ScZrAg6 in C2/m
functional: r2SCAN
Sc 3d electron count per atom (filled states): 1.8
scandium 3d band centre (filled states only, Fermi level at zero): -2.13 eV
Zr 4d electron count per atom (filled states): 3.2
zirconium 4d band centre (filled states only, Fermi level at zero): -2.20 eV
Ag 4d electron count per atom (filled states): 9.8
silver 4d band centre (filled states only, Fermi level at zero): -5.20 eV

ScNi₉Ge₂ in P4/mmm
functional: r2SCAN
G: 84.2 GPa
modulus of elasticity: 221 GPa
Poisson ratio (ν): 0.31
density: 8.67 g/cm³
incompressibility K: 194 GPa
elastic anisotropy (universal index): 0.64

InCrWO₆ in P3̄1c
functional: r2SCAN+U
average In Bader charge: 2.08 e
average Cr Bader charge: 1.88 e
average W Bader charge: 3.22 e
average O Bader charge: -1.20 e

SmMgPd in P6̄2m
functional: r2SCAN
CIELAB lightness L*: 82
a* coordinate in CIELAB color space: -3
color parameter b*: 14
colour coordinate C* (CIELAB): 14

Ti₃N₂ in R3̄c
functional: r2SCAN
DOS at the Fermi level: 0.39 per eV per atom

Ca2Ir2Ga3Al in Cm
functional: r2SCAN
Ir 5d electron count per atom (filled states): 8.3
iridium 5d band centre (filled states only, Fermi level at zero): -2.73 eV
Ga 4s electron count per atom (filled states): 1.2
gallium 4s band centre (filled states only, Fermi level at zero): -6.55 eV
Ga 4p electron count per atom (filled states): 2.3
gallium 4p band centre (filled states only, Fermi level at zero): -3.05 eV

Ba₂LaAu₆ in P6/mmm
functional: r2SCAN
R(450 nm): 33 %
R(550 nm): 43 %
R(633 nm): 49 %
R(650 nm): 51 %

Y₂Sn in P6̄2m
functional: r2SCAN
Bader volume averaged over Y sites: 21.0 Å³
Bader volume averaged over Sn sites: 46.1 Å³

Ba3Zn2Bi2Sb2 in C2/m
functional: r2SCAN+rVV10
remark: metallic, and in good metals electrons carry most of the heat
Pugh ratio (K/G): 1.72
v_l: 3.09 km s⁻¹
transverse sound velocity: 1.77 km s⁻¹
mean acoustic wave velocity: 1.96 km s⁻¹
Debye temperature θ_D: 181 K
amorphous limit of the lattice thermal conductivity: 0.35 W/m-K

CaAg2Al in R-3m
functional: r2SCAN
R(450 nm): 52 %
R(550 nm): 62 %
R(633 nm): 72 %
R(650 nm): 74 %

Ba₂Cu₁₅Zn₂ in R3̄m
functional: r2SCAN
interband contribution to ε_2 at 0.5 eV: 148
interband contribution to ε_2 at 0.75 eV: 79
interband contribution to ε_2 at 1 eV: 56
interband contribution to ε_2 at 1.25 eV: 35
interband contribution to ε_2 at 1.5 eV: 20
interband contribution to ε_2 at 2 eV: 10

Sr2(OH)2ICl in P3m1
functional: r2SCAN
hull distance: 15 meV atom⁻¹
cohesive energy per atom: 4.24 eV per atom
density: 3.74 g/cm³
energy of formation including the spin-orbit interaction: -2.177 eV per atom

SrMg₉Pd₃ in C2/m
functional: r2SCAN
DOS at the Fermi level: 0.42 per eV per atom

CsFe(HPO₄)F₂ in C222₁
functional: r2SCAN+U
average Cs Bader charge: 0.93 e
average Fe Bader charge: 2.10 e
average H Bader charge: 0.67 e
average P Bader charge: 3.89 e
average O Bader charge: -1.51 e
average F Bader charge: -0.78 e

Tl₂PbCu(NO₂)₆ in Fmmm
functional: r2SCAN
DOS effective mass m_d* of the conduction band: 3.5 m0
N_c at 300 K: 1.7e+20 per cm³
energy distance to the next-lowest conduction band with the same spin orientation: 0.94 eV
energy separation to the opposite-spin conduction band minimum: 0.81 eV
m_h*: 1.4 m0
m*_DOS,h: 1.7 m0

Ti4ZnAlN2 in P-6m2
functional: r2SCAN
volume: 13.0 Å³ per atom

CaRh2Cu4 in I4/mmm
functional: r2SCAN
ρλ along the worst axis: 13.0 ×10⁻¹⁶ Ω m²
transport spin polarization: 11 %

PuTa₄O₁₁ in P6₃22
functional: r2SCAN+U
saturation magnetisation μ_0M_s: 0.33 T
DOS spin polarization at E_F: 86 %

BaCu6Ge2 in P4/mmm
functional: r2SCAN
R(450 nm): 56 %
R(550 nm): 62 %
R(633 nm): 61 %
R(650 nm): 61 %

YICl₂ in C2/m
functional: r2SCAN+rVV10
formation enthalpy: -2.32 eV per atom

Mn₃Co₂RuAs₃ in Amm2
functional: r2SCAN
shortest Co–As distance: 2.35 angstrom
shortest Ru–As distance: 2.44 angstrom
shortest Mn–As distance: 2.53 angstrom

LiPt(SO4)2 in C2/m
functional: r2SCAN shifted to the HSE06 gap
static refractive index n(0): 1.87
electronic contribution to the dielectric constant: 3.50
index of refraction at 589 nm: 1.94
long-wavelength birefringence: 0.069
birefringence at 589 nm: 0.093
lowest photon energy with direct absorption coefficient α_dir ≥ 1 μm⁻¹: 2.85 eV

Sr₂RhPt in Amm2
functional: r2SCAN
Sr 4d projected DOS at the Fermi level (states/eV per Sr atom): 0.27
Rh 4d projected DOS at the Fermi level (states/eV per Rh atom): 0.75
Pt 5d projected DOS at the Fermi level (states/eV per Pt atom): 0.37

TiMn₄Sn in F4̄3m, Sn-119 Moessbauer spectrometry
functional: r2SCAN
tin isomer shift referenced to SnO₂ or CaSnO₃: 1.31 mm/s
quadrupolar splitting for Sn: 0.16 mm/s
electric field gradient (EFG) V_zz at tin nuclei: -1.90 ×10²¹ V/m²
tin electric field gradient (EFG) asymmetry parameter: 0.00

C7H12O10PbS in P-1
functional: r2SCAN+rVV10
C 2p electron count per atom (filled states): 2.7
centre of gravity of the occupied C 2p states with respect to the top of the valence band: -4.94 eV
O 2p electron count per atom (filled states): 4.9
centre of gravity of the occupied O 2p states with respect to the top of the valence band: -4.02 eV
S 3p electron count per atom (filled states): 1.5
centre of gravity of the occupied S 3p states with respect to the top of the valence band: -7.23 eV

Y₂Ni₂Ir₂P₃ in I4̄m2
functional: r2SCAN
unscreened intraband plasma energy: 2.74 eV
lowest principal unscreened plasma frequency: 1.42 eV
lowest plasmon excitation energy: 19.65 eV
solar absorptance α_s (opaque): 51 %
visible transmittance T_vis at a film thickness of 10 nm: 27 %
width of the photon-energy range with hyperbolic dispersion: 0.00 eV

NbV₅Mo₆ in Immm
functional: r2SCAN
unscreened intraband plasma energy: 7.20 eV
lowest principal unscreened plasma frequency: 6.73 eV
lowest plasmon excitation energy: 11.25 eV
plasmonic figure of merit −ε′/ε″ at 633 nm: 0.05
solar absorptance α_s (opaque): 33 %
visible transmittance T_vis at a film thickness of 10 nm: 15 %

SrY₂H₈ in Immm
functional: r2SCAN shifted to the HSE06 gap
real part of the refractive index for E ∥ a at 589 nm: 2.81
real part of the refractive index for E ∥ b at 589 nm: 3.10
refractive index n in the crystallographic c direction at λ = 589 nm: 2.64

ZnAu₂F₈ in P2₁/c
functional: r2SCAN
first-order pressure coefficient of the electronic gap: -7.7 meV/GPa
calculated volumetric deformation potential of the energy gap: 0.19 eV
calculated change in the smallest direct energy gap per unit volumetric strain: 0.45 eV
incompressibility K: 24.5 GPa

La₃Ag₄P₄O₂ in I4/mmm
functional: r2SCAN
interband contribution to ε_2 at 3 eV: 12
interband contribution to ε_2 at 5 eV: 7.2

Zr₂MnRu in P4/mmm
functional: r2SCAN
shortest Zr–Mn distance: 2.84 angstrom
shortest Zr–Ru distance: 2.84 angstrom

LaNi3Ir2 in Cmmm
functional: r2SCAN
average La Bader charge: 1.60 e
average Ni Bader charge: -0.05 e
average Ir Bader charge: -0.73 e